First-principles data

Crystal & Symmetry & Case & Theory & Result \\
\hline
Cd2AlBiO6 & R3 & neutral Bi vacancy, 40-atom cell & HSE06 & net magnetic moment of the simulation cell (spin only) 5 μ_B; largest on-site spin moment 0.713 μ_B \\
YRhZn & No. 189 & (10$\bar{1}$0) slab, 18.3 Å thick & r2SCAN & DOS near E$_F$ (about ±0.2 eV) 0.467 states/eV per atom \\
Cu$_4$Pd$_2$Co$_8$NiPt & No. 139 & - & MACE-MPA-0 (machine-learned potential) & K$_0$ 173 GPa \\
NiAg8 & I4/mmm & - & PBEsol & V/N 16 Å3/atom \\